Computed values

Crystal	Symmetry	System	Theory	Result	experiment
Hf2 Na6 O7	P-1	-	r2SCAN+rVV10	mass per unit volume 5.27 g/cc; energy above the lowest-energy combination of other phases 15 meV atom⁻¹; atomisation energy per atom 5.24 eV per atom	-
Ca1 O40 Si8 Zn15	P1	-	r2SCAN meta-GGA	mass per unit volume 3.57 g/cc; energy above the lowest-energy combination of other phases 122 meV atom⁻¹; atomisation energy per atom 4.66 eV per atom	-
Ni3 Sm1 Zn9	C2/m	-	r2SCAN meta-GGA	mass per unit volume 8.23 g/cc; energy above the lowest-energy combination of other phases 14 meV atom⁻¹; D(E_F) 0.45 per eV per atom	-
La3 Pt4 Zn4	Immm	-	r2SCAN+rVV10	mass per unit volume 10.95 g/cc; energy above the lowest-energy combination of other phases -20 meV atom⁻¹; atomisation energy per atom 4.93 eV per atom; D(E_F) 0.49 per eV per atom	-
B2 Ba3 O12 Ti3	P-62m	-	r2SCAN meta-GGA	mass per unit volume 5.00 g/cc; energy above the lowest-energy combination of other phases 15 meV atom⁻¹; atomisation energy per atom 6.53 eV per atom	-
Nb1 Pd40 Sn8 Y7	I4/mmm	-	r2SCAN meta-GGA	mass per unit volume 9.85 g/cc; energy above the lowest-energy combination of other phases 18 meV atom⁻¹; atomisation energy per atom 4.71 eV per atom; D(E_F) 0.20 per eV per atom	-
Pd1 Ti3 Zn2	P4mm	-	DFT (PBEsol)	mass per unit volume 6.98 g/cc; energy above the lowest-energy combination of other phases 14 meV atom⁻¹; D(E_F) 0.73 per eV per atom	-
In4 P1 Sb3	Pmm2	-	r2SCAN+rVV10	mass per unit volume 5.51 g/cc; energy above the lowest-energy combination of other phases 27 meV atom⁻¹; atomisation energy per atom 3.01 eV per atom	-
K2ZnO2	Ibam	-	r2SCAN+rVV10	mass per unit volume 3.56 g/cc; energy above the lowest-energy combination of other phases -19 meV atom⁻¹; atomisation energy per atom 3.37 eV per atom	density = 3.45 g/cm³ (single crystal, X-ray density)
Cu1 In1 Se4 Zn2	I-42m	-	r2SCAN meta-GGA	mass per unit volume 5.49 g/cc; energy above the lowest-energy combination of other phases 5 meV atom⁻¹; atomisation energy per atom 3.12 eV per atom	-
Ac2SnTe	I41/amd	-	r2SCAN+rVV10	mass per unit volume 7.47 g/cc; energy above the lowest-energy combination of other phases -17 meV atom⁻¹; atomisation energy per atom 4.79 eV per atom; D(E_F) 0.13 per eV per atom	-
Al28 Mg1 O42	R-3	non-spin-polarized	r2SCAN meta-GGA	mass per unit volume 3.92 g/cc; atomisation energy per atom 6.26 eV per atom	-
In3 Y2	P4/mbm	-	r2SCAN meta-GGA	mass per unit volume 6.52 g/cc; energy above the lowest-energy combination of other phases 27 meV atom⁻¹; atomisation energy per atom 3.69 eV per atom; D(E_F) 0.53 per eV per atom	-
Cu8 Ir8 O48 Sr15 V1	P1	-	r2SCAN+U	mass per unit volume 6.97 g/cc; energy above the lowest-energy combination of other phases 55 meV atom⁻¹	-
Ba1 La2 O4	Pnma	-	r2SCAN meta-GGA	mass per unit volume 6.34 g/cc; energy above the lowest-energy combination of other phases -13 meV atom⁻¹; atomisation energy per atom 6.47 eV per atom	-
Ge4 Tm2 V3	P21/c	-	r2SCAN meta-GGA	mass per unit volume 8.42 g/cc; energy above the lowest-energy combination of other phases -35 meV atom⁻¹; D(E_F) 0.35 per eV per atom	-
Be2Sn2As3P	C2	-	r2SCAN meta-GGA	mass per unit volume 4.91 g/cc; energy above the lowest-energy combination of other phases 3 meV atom⁻¹; atomisation energy per atom 3.52 eV per atom	-
In2 Nb1 Ti3	Cmmm	-	r2SCAN meta-GGA	mass per unit volume 7.01 g/cc; energy above the lowest-energy combination of other phases -9 meV atom⁻¹; atomisation energy per atom 4.44 eV per atom; D(E_F) 0.56 per eV per atom	-
Ge1 Sc5 Te4	I4/m	-	r2SCAN meta-GGA	mass per unit volume 5.42 g/cc; energy above the lowest-energy combination of other phases 27 meV atom⁻¹; atomisation energy per atom 4.57 eV per atom; D(E_F) 0.64 per eV per atom	-
orthorhombic LaLuO3	-	-	r2SCAN meta-GGA	mass per unit volume 8.21 g/cc; energy above the lowest-energy combination of other phases -12 meV atom⁻¹; atomisation energy per atom 7.14 eV per atom	-
Mg1 O6 Sr2 U1	P21/c	-	r2SCAN meta-GGA	mass per unit volume 6.42 g/cc; energy above the lowest-energy combination of other phases 9 meV atom⁻¹; atomisation energy per atom 6.09 eV per atom	-
Gd1 Mg1 Na1 O6 W1	P21	-	r2SCAN meta-GGA	mass per unit volume 6.95 g/cc; energy above the lowest-energy combination of other phases -20 meV atom⁻¹; atomisation energy per atom 6.08 eV per atom	-
MoPt2-type WPt2	-	-	DFT (PBEsol)	mass per unit volume 21.23 g/cc; energy above the lowest-energy combination of other phases -78 meV atom⁻¹; D(E_F) 0.56 per eV per atom	-
Cd2 O4 Si1	R-3	-	r2SCAN meta-GGA	mass per unit volume 5.29 g/cc; energy above the lowest-energy combination of other phases 62 meV atom⁻¹; atomisation energy per atom 4.61 eV per atom	-
N3 Ti2 Zr2	C2/m	-	r2SCAN meta-GGA	mass per unit volume 6.17 g/cc; energy above the lowest-energy combination of other phases -19 meV atom⁻¹; atomisation energy per atom 6.78 eV per atom; D(E_F) 0.47 per eV per atom	-
LaRhGe	P4/nmm	no spin	r2SCAN+rVV10	mass per unit volume 8.05 g/cc; atomisation energy per atom 5.63 eV per atom; D(E_F) 0.561 per eV per atom	-
W10O29	P2/m	-	r2SCAN+U	mass per unit volume 7.08 g/cc; energy above the lowest-energy combination of other phases 8 meV atom⁻¹; D(E_F) 0.09 per eV per atom	density = 7.16 g/cm³ (β-tungsten oxide (WO2.9), monoclinic, X-ray)
Sc4Mg3Cu	P4/mmm	-	r2SCAN meta-GGA	mass per unit volume 3.00 g/cc; energy above the lowest-energy combination of other phases 19 meV atom⁻¹; atomisation energy per atom 3.22 eV per atom; D(E_F) 0.77 per eV per atom	-
NdIn3Al8Sb12	P1	no spin	HSEsol	mass per unit volume 4.94 g/cc	-
Mg6GaSn2	Immm	-	OFR2	mass per unit volume 3.47 g/cc; D(E_F) 0.30 per eV per atom	-
Sr3Ta2O8	C2/c	-	r2SCAN meta-GGA	mass per unit volume 6.29 g/cc; energy above the lowest-energy combination of other phases 68 meV atom⁻¹; atomisation energy per atom 6.63 eV per atom	-
B2 La3 N4	Immm	-	r2SCAN meta-GGA	mass per unit volume 6.41 g/cc; energy above the lowest-energy combination of other phases -17 meV atom⁻¹; atomisation energy per atom 6.32 eV per atom; D(E_F) 0.12 per eV per atom	density = 6.42 g/cm³ (orthorhombic, calculated from X-ray cell, X-ray diffraction)